crystal & symmetry & case & expt. & method & remark & result \\
\hline
orthorhombic Zn3Hg2SeTe4 (010) surface & Imm2, orthorhombic & 4.3 Å thick film & - & PBE+D3 & - & electron affinity (EA) 3.36 eV \\
cuprite Cu2O & - & - & formation enthalpy = -168.6 kJ/mol, or -0.5825 eV/atom (cubic) & PBE+D3 & doubtful: it includes the strain energy of another functional's geometry & formation energy from the elements -0.31 eV atom⁻¹ \\